Simulation summary

Ag<sub>5</sub>In<sub>2</sub>O<sub>6</sub> in P-31m, no. 162 by DFT (r2SCAN) -> net moment 0.00 μB per atom
AgVF<sub>6</sub> in Ia-3, no. 206 by hybrid DFT (HSE06) -> calculated band gap 2.44 eV